First-principles data

ωB97M-V//PBE0-D3(BJ) gives the gas-phase reaction B(NiPr2)3 → B(NiPr2)2 + NiPr2 (remark: not checked against measurements) a DH_298 (bond dissociation enthalpy) of 407.6 kJ mol⁻¹, a reaction Gibbs energy, ΔrG, at T = 298 K and p = 1 bar of 330 kJ mol⁻¹, a reaction Gibbs energy, ΔrG, at T = 500 K and p = 1 bar of 278 kJ mol⁻¹ and a reaction Gibbs energy, ΔrG, at T = 700 K and p = 1 bar of 227 kJ mol⁻¹.